Computed values

Within rVV10, triclinic CH7B3O (P-1) is found to have a volume of 9.4 Å³/atom.

rhombohedral LaInAl2O6 (R32) was studied in r2SCAN, where its volume equals 10.5 Å³/atom.